interstitial N at the coherent interface of C54 TiSi2(001) with O-terminated α-quartz SiO2(0001), 0.59 nm² per solute atom, 1:1 coincidence of surface unit cells, 0.1° in-plane rotation, strain in SiO2 of -2.9% and -3.4%, a-axis shortest and c-axis longest
functional: DFT (PBEsol)
remark: the same calculation in r2SCAN missed its lab check; an idealized interface, with no sites tried inside the SiO2; the conductor would break within itself first; the fracture surfaces are metastable; the bare oxygen-rich face may have a lower form
Rice-Wang change in the work of separation per solute atom (negative if embrittling) (solute on the TiSi2 fracture surface): -0.47 eV

fcc Ir Σ9 (114)[1-10] symmetrical tilt grain boundary with W impurity, Γ = 1/1.25 atoms/nm²
functional: DFT (PBEsol)
remark: only its sign in r2SCAN was checked against measurements; the parted cell's thin grains changed as it relaxed
Rice-Wang change in the work of separation per solute atom (negative if embrittling) (solute left where the cleavage finds it): 0.86 eV

Hf at the Cu/TiN coincidence phase boundary with (111) planes facing each other and Ti-terminated TiN, one solute per 0.66 nm² of interface, lattice-matched at 4:3 surface cells with a 30° twist, mismatch strain of -2.4% and -2.4% taken up by TiN
functional: r2SCAN meta-GGA
remark: this method missed its lab check; an idealized interface, with no sites tried inside the TiN; the conductor would break within itself first
Rice-Wang change in the work of separation per solute atom (negative if embrittling) (solute on the TiN fracture surface): 1.01 eV
change in the work of separation per area (solute on the TiN fracture surface): 0.24 J/m²

manganese at the coincidence interface joining Rh(111) to a graphene bilayer, one solute atom per 0.81 nm², matched at 13:16 surface cells, rotated by 13.9°, graphene strained by -1.6% and -1.6%
functional: rev-vdW-DF2
remark: the same calculation in r2SCAN missed its lab check; an idealized interface, with no sites tried inside the graphene
Rice-Wang change in the work of separation per solute atom (negative if embrittling) (solute on the graphene fracture surface): 4.42 eV

RhAl (CsCl prototype), Σ3 (111)[1-10] symmetric tilt grain boundary, Ge on Al site, Γ = 1/0.61 atoms/nm²
functional: r2SCAN meta-GGA
remark: not checked against measurements; the fracture surfaces are metastable
Rice-Wang change in the work of separation per solute atom (negative if embrittling) (solute at its most stable site on either fracture surface): -1.09 eV
change in the work of separation per area (solute at its most stable site on either fracture surface): -0.28 J/m²
free-surface segregation energy from a substitutional site in bulk RhAl (negative if bound) (solute at its most stable site on either fracture surface): -1.94 eV

Ru substituting for Ti at the coincidence interface of C54 TiSi2(001) with bcc Ta(110), one solute atom per 1.18 nm², matched at 6:15 surface cells, rotated by 10.7°, Ta strained by 1.6% and 0.2%, with a the shortest axis and c the longest
functional: RPBE
remark: the same calculation in r2SCAN missed its lab check; an idealized interface, with no sites tried inside the Ta; the conductor would break within itself first
Rice-Wang change in the work of separation per solute atom (negative if embrittling) (solute on the Ta fracture surface): 1.46 eV

IrAl (CsCl prototype), Σ5 (310)[001] symmetric tilt GB, Mo on Ir site, Γ = 1/0.85 atoms/nm²
functional: DFT (PBEsol)
remark: not checked against measurements
Rice-Wang change in the work of separation per solute atom (negative if embrittling) (solute at its most stable site on either fracture surface): 0.56 eV

Hf segregant at the Ta-terminated Mo(110)/WC-type TaN(0001) coincidence interface, one solute per 1.05 nm² of interface, lattice-matched at 15:14 surface cells with a 0.4° twist, mismatch strain of 1.4% and -0.7% taken up by TaN
functional: RPBE
remark: the same calculation in r2SCAN missed its lab check; an idealized interface, with no sites tried inside the TaN
Rice-Wang change in the work of separation per solute atom (negative if embrittling) (solute on the Mo fracture surface): -0.77 eV

Zr-segregated Mo(110)/TiN(001) coincidence interface, one solute per 0.84 nm² of interface, lattice-matched at 12:10 surface cells with a 26.2° twist, mismatch strain of -1.9% and -4.1% taken up by TiN
functional: DFT (PBEsol)
remark: the same calculation in r2SCAN missed its lab check; an idealized interface, with no sites tried inside the TiN; the fracture surfaces are metastable
Rice-Wang change in the work of separation per solute atom (negative if embrittling) (solute on the Mo fracture surface): -0.39 eV

F_i at the Al3Sc(111)/w-AlN(000-1) (N-terminated) commensurate interface, one solute per 1.16 nm² of interface, lattice-matched at 4:13 surface cells with a 13.9° twist, mismatch strain of 3.2% and 3.2% taken up by AlN
functional: r2SCAN meta-GGA
remark: this method missed its lab check; an idealized interface, with no sites tried inside the AlN; the conductor would break within itself first; the fracture surfaces are metastable; includes a transfer of charge that parted faces wouldn't have
Rice-Wang change in the work of separation per solute atom (negative if embrittling) (solute on the AlN fracture surface): 1.64 eV
change in the work of separation per area (solute on the AlN fracture surface): 0.23 J/m²

zinc at the coincidence-lattice interface of molybdenum (110) with the oxygen-terminated (0001) face of α-quartz SiO2, one solute per 1.19 nm² of interface, lattice-matched at 17:6 surface cells with a 4.7° twist, mismatch strain of -0.9% and -4.3% taken up by SiO2
functional: DFT (PBEsol)
remark: the same calculation in r2SCAN missed its lab check; an idealized interface, with no sites tried inside the SiO2; the partner has distorted; the conductor would break within itself first; the fracture surfaces are metastable; the bare oxygen-rich face may have a lower form
Rice-Wang change in the work of separation per solute atom (negative if embrittling) (solute on the Mo fracture surface): -1.48 eV

Cu segregant at the N-terminated Rh(111)/WC-type TaN(0001) coincidence interface, one solute per 1.00 nm² of interface, lattice-matched at 16:13 surface cells with a 13.9° twist, mismatch strain of 1.5% and 1.5% taken up by TaN
functional: r2SCAN meta-GGA
remark: this method missed its lab check; an idealized interface, with no sites tried inside the TaN; the host has moments that may be an artifact; the fracture surfaces are metastable
Rice-Wang change in the work of separation per solute atom (negative if embrittling) (solute on the TaN fracture surface): 0.76 eV
change in the work of separation per area (solute on the TaN fracture surface): 0.12 J/m²

interstitial B at the coincidence interface of Si-terminated NiSi2(111) with N-terminated TiN(111), one solute atom per 0.88 nm², matched at 7:12 surface cells, rotated by 10.9°, TiN strained by -2.8% and -2.8%
functional: RPBE
remark: the same calculation in r2SCAN missed its lab check; an idealized interface, with no sites tried inside the TiN; the conductor would break within itself first; the fracture surfaces are metastable
Rice-Wang change in the work of separation per solute atom (negative if embrittling) (solute on the TiN fracture surface): -2.19 eV

Cr at the Σ11 (113)[1-10] symmetric tilt grain boundary of fcc Rh, Γ = 1/0.84 atoms/nm²
functional: RPBE
remark: only its sign in r2SCAN was checked against measurements
Rice-Wang change in the work of separation per solute atom (negative if embrittling) (solute at its most stable site on either fracture surface): -0.08 eV

Si-segregated Ru(0001)/TiN(001) coincidence interface, one solute per 1.01 nm² of interface, lattice-matched at 16:11 surface cells with a 4.3° twist, mismatch strain of 3.1% and -0.2% taken up by TiN
functional: r2SCAN meta-GGA
remark: this method missed its lab check; an idealized interface, with no sites tried inside the TiN
Rice-Wang change in the work of separation per solute atom (negative if embrittling) (solute on the Ru fracture surface): -0.02 eV
change in the work of separation per area (solute on the Ru fracture surface): 0.00 J/m²

interstitial N at the coincidence interface of B20 CoSi(001) with bcc Ta(110), one solute per 1.15 nm² of interface, lattice-matched at 6:15 surface cells with a 1° twist, mismatch strain of 2.7% and -3.2% taken up by Ta
functional: DFT (PBEsol)
remark: the same calculation in r2SCAN missed its lab check; an idealized interface, with no sites tried inside the Ta; the interface was relaxed in a higher electronic state; the conductor would break within itself first
Rice-Wang change in the work of separation per solute atom (negative if embrittling) (solute on the Ta fracture surface): -0.75 eV

zirconium at the coincidence-lattice interface of rhodium (111) with the oxygen-terminated (0001) face of α-quartz SiO2, one solute per 0.81 nm² of interface, lattice-matched at 13:4 surface cells with a 13.9° twist, mismatch strain of -1.5% and -1.5% taken up by SiO2
functional: DFT (PBEsol)
remark: the same calculation in r2SCAN missed its lab check; an idealized interface, with no sites tried inside the SiO2; the fracture surfaces are metastable; the bare oxygen-rich face may have a lower form
Rice-Wang change in the work of separation per solute atom (negative if embrittling) (solute on the Rh fracture surface): 2.71 eV

Hf-doped Σ9 (221)[1-10] symmetric tilt grain boundary in bcc Mo, Γ = 1/0.89 atoms/nm²
functional: RPBE
remark: only its sign in r2SCAN was checked against measurements
Rice-Wang change in the work of separation per solute atom (negative if embrittling) (solute at its most stable site on either fracture surface): 0.44 eV

W at the Σ17 (410) symmetric tilt grain boundary ([001] tilt axis) in fcc Cu, Γ = 1/0.79 atoms/nm²
functional: DFT (PBEsol)
remark: only its sign in r2SCAN was checked against measurements
Rice-Wang change in the work of separation per solute atom (negative if embrittling) (solute left where the cleavage finds it): 1.59 eV

Ta at the Rh/β-Si3N4 coincidence phase boundary, (111) plane of Rh against (0001) plane of β-Si3N4, one solute per 1.56 nm² of interface, lattice-matched at 25:3 surface cells with a 30° twist, mismatch strain of 2% and 2% taken up by Si3N4
functional: RPBE
remark: the same calculation in r2SCAN missed its lab check; an idealized interface, with no sites tried inside the Si3N4; the fracture surfaces are metastable
Rice-Wang change in the work of separation per solute atom (negative if embrittling) (solute on the Rh fracture surface): 0.13 eV

S substituting for Rh at the coincidence interface of RhAl(110) with O-terminated α-quartz SiO2(0001), one solute atom per 1.25 nm², matched at 10:6 surface cells, rotated by 0°, SiO2 strained by 0.9% and -1.1%
functional: DFT (PBEsol)
remark: the same calculation in r2SCAN missed its lab check; an idealized interface, with no sites tried inside the SiO2; the partner has distorted; the fracture surfaces are metastable; the conductor would break within itself first; the bare oxygen-rich face may have a lower form
Rice-Wang change in the work of separation per solute atom (negative if embrittling) (solute on the RhAl fracture surface): -0.88 eV

theta-phase CuAl2, (112)[1-10] symmetric tilt GB, Mo on Al site, Γ = 1/0.83 atoms/nm²
functional: r2SCAN meta-GGA
remark: not checked against measurements; the fracture surfaces are metastable
Rice-Wang change in the work of separation per solute atom (negative if embrittling) (solute left where the cleavage finds it): 1.66 eV
change in the work of separation per area (solute left where the cleavage finds it): 0.32 J/m²
free-surface segregation energy from a substitutional site in bulk CuAl2 (negative if bound) (solute left where the cleavage finds it): 0.91 eV

Y at the Cu/β-Si3N4 coincidence phase boundary, (111) plane of Cu against (0001) plane of β-Si3N4, one solute per 0.50 nm² of interface, lattice-matched at 9:1 surface cells with a 0° twist, mismatch strain of -0.3% and -0.3% taken up by Si3N4
functional: DFT (PBEsol)
remark: the same calculation in r2SCAN missed its lab check; an idealized interface, with no sites tried inside the Si3N4; the conductor would break within itself first; the fracture surfaces are metastable; includes a transfer of charge that parted faces wouldn't have
Rice-Wang change in the work of separation per solute atom (negative if embrittling) (solute on the Si3N4 fracture surface): -1.49 eV

Ti substituting for Si at the coincidence interface of Si-terminated NiSi2(111) with O-terminated α-quartz SiO2(0001), one solute atom per 0.88 nm², matched at 7:4 surface cells, rotated by 19.1°, SiO2 strained by 2.4% and 2.4%
functional: DFT (PBEsol)
remark: the same calculation in r2SCAN missed its lab check; an idealized interface, with no sites tried inside the SiO2; the partner has distorted; the conductor would break within itself first; the bare oxygen-rich face may have a lower form
Rice-Wang change in the work of separation per solute atom (negative if embrittling) (solute on the NiSi2 fracture surface): -0.43 eV

Mn at the coincidence interface of Cu(111) with two sheets of 2H-MoS2, one solute atom per 1.04 nm², matched at 19:12 surface cells, rotated by 6.6°, MoS2 strained by -0.2% and -0.2%
functional: rev-vdW-DF2
remark: the same calculation in r2SCAN missed its lab check; an idealized interface, with no sites tried inside the MoS2
Rice-Wang change in the work of separation per solute atom (negative if embrittling) (solute on the Cu fracture surface): 0.14 eV

interstitial N at the coincidence interface of tetragonal MoSi2(110) with TiN(001), one solute per 1.06 nm² of interface, lattice-matched at 6:12 surface cells with a 1.7° twist, mismatch strain of 2.7% and -3.8% taken up by TiN
functional: RPBE
remark: the same calculation in r2SCAN missed its lab check; an idealized interface, with no sites tried inside the TiN
Rice-Wang change in the work of separation per solute atom (negative if embrittling) (solute on the MoSi2 fracture surface): -0.73 eV

C at the Mo/β-Si3N4 coincidence phase boundary, (110) plane of Mo against (0001) plane of β-Si3N4, one solute per 1.05 nm² of interface, lattice-matched at 15:2 surface cells with a 19.5° twist, mismatch strain of 3.6% and 1.5% taken up by Si3N4
functional: RPBE
remark: the same calculation in r2SCAN missed its lab check; an idealized interface, with no sites tried inside the Si3N4; a lower structure may exist; the fracture surfaces are metastable; the parted face has a broken bond, near which the guest sits; includes a transfer of charge that parted faces wouldn't have
Rice-Wang change in the work of separation per solute atom (negative if embrittling) (solute on the Si3N4 fracture surface): 0.36 eV

Zr at the Σ7 (0001) twist grain boundary in hcp Ru, Γ = 1/1.33 atoms/nm²
functional: r2SCAN meta-GGA
remark: only its sign was checked against measurements
Rice-Wang change in the work of separation per solute atom (negative if embrittling) (solute at its most stable site on either fracture surface): -0.85 eV
change in the work of separation per area (solute at its most stable site on either fracture surface): -0.10 J/m²

Bi at the coincidence interface of Cu(111) with Ta-terminated rock-salt TaN(111), one solute atom per 0.72 nm², matched at 13:9 surface cells, rotated by 13.9°, TaN strained by -2.3% and -2.3%
functional: RPBE
remark: the same calculation in r2SCAN missed its lab check; an idealized interface, with no sites tried inside the TaN; the partner has distorted; the conductor would break within itself first
Rice-Wang change in the work of separation per solute atom (negative if embrittling) (solute on the Cu fracture surface): -1.73 eV

Cl at the bcc W Σ17 (530)[001] symmetric tilt grain boundary, Γ = 1/0.88 atoms/nm²
functional: DFT (PBEsol)
remark: only its sign in r2SCAN was checked against measurements
Rice-Wang change in the work of separation per solute atom (negative if embrittling) (solute at its most stable site on either fracture surface): -4.71 eV

Al substituting for Mo at the coincidence interface of tetragonal MoSi2(110) with two sheets of graphene, one solute atom per 0.71 nm², matched at 4:13 surface cells, rotated by 13.9°, graphene strained by 2.1% and 1.8%
functional: r2SCAN+rVV10
remark: the same calculation in r2SCAN missed its lab check; an idealized interface, with no sites tried inside the graphene
Rice-Wang change in the work of separation per solute atom (negative if embrittling) (solute on the MoSi2 fracture surface): -0.20 eV
change in the work of separation per area (solute on the MoSi2 fracture surface): -0.05 J/m²

Ru substituting for W at the coincidence interface of tetragonal WSi2(110) with Ta-terminated WC-type TaN(0001), one solute atom per 0.71 nm², matched at 4:9 surface cells, rotated by 0.2°, TaN strained by 3.1% and 2.3%
functional: DFT (PBEsol)
remark: the same calculation in r2SCAN missed its lab check; an idealized interface, with no sites tried inside the TaN; the conductor would break within itself first
Rice-Wang change in the work of separation per solute atom (negative if embrittling) (solute on the WSi2 fracture surface): -0.53 eV